First-principles data

* nickel germanide (Pmmn): PBEsol lowest optical phonon at the zone centre (negative if imaginary) 123.3 cm⁻¹
* AgNi2Cu3 intermetallic (P6/mmm): HSE06 lowest optical phonon at the zone centre (negative if imaginary) -80.61 cm⁻¹
* V2B3 (vanadium boride) (Cmcm), [100] axis strained uniaxially by +1%: PBEsol lowest optical phonon at the zone centre (negative if imaginary) 193.7 cm⁻¹
* RbIrSe2 (rubidium iridium selenide) (R-3m): PBEsol lowest optical phonon at the zone centre (negative if imaginary) 72.57 cm⁻¹, mean lattice thermal conductivity at 300 K 5.894 W/(m K), lattice thermal conductivity across the c axis at 300 K 7.818 W/(m K), mean lattice thermal conductivity at 300 K with a single isotope of each element 6.058 W/(m K)